First-principles data

Compound & Symmetry & Method & Remark & Result \\
\hline
cubic Mn3B7O13Br boracite & - & r²SCAN+U & - & maximum integrated spin magnetization within an atomic sphere 4.21 Bohr magnetons; mean spin-splitting energy over the uppermost 1 eV of the occupied bands 0.002 eV; average spin splitting in the lowest 1 eV of unoccupied states 0.001 eV; stabilization energy of the best altermagnetic state over the best competing magnetic state 2.6 meV per magnetic atom \\
monoclinic SnSc6Ge2S3 & C2/m & r2SCAN & - & lightness (L*) 73; a* (CIELAB colour) -1; b* (CIELAB color) 7; C* 7 \\
trigonal SnGe2Te3 & P-3m1 & r²SCAN+rVV10 & - & 5s orbital population per Sn atom (occupied states) 1.9; mean energy of the filled tin 5s states measured from the valence band edge -6.70 eV; 5p orbital population per Sn atom (occupied states) 2.0; 4s orbital population per Ge atom (occupied states) 1.9; mean energy of the filled germanium 4s states measured from the valence band edge -7.90 eV; 4p orbital population per Ge atom (occupied states) 2.2 \\
La6Mg2CoNi & I4/m & r2SCAN & metallic, and in good metals electrons carry most of the heat & ratio of bulk to shear moduli (K/G) 4.61; vl 3.00 km s⁻¹; shear-wave speed cs 1.23 km s⁻¹; Debye sound velocity vD 1.39 km s⁻¹; characteristic Debye temperature Θ 130 K; κ_min 0.30 W/m·K \\
Zr4Mn7Ge6 & Im-3m & r2SCAN & - & N(EF) 0.57 per eV per atom \\
monoclinic CoNi3Ca4Si8O24 & P2 & HSE06 & - & calculated band gap 4.87 eV \\
orthorhombic HgYKS3 & Cmcm & r²SCAN+rVV10 & - & volume 25.4 Å^3/atom \\
ScIrPtIn & I-4m2 & r2SCAN & - & Sc 3d partial density of states at the Fermi level per eV per Sc atom 0.31; Ir 5d partial density of states at the Fermi level per eV per Ir atom 0.19; Pt 5d partial density of states at the Fermi level per eV per Pt atom 0.10; In 5s partial density of states at the Fermi level per eV per In atom 0.028; In 5p partial density of states at the Fermi level per eV per In atom 0.22 \\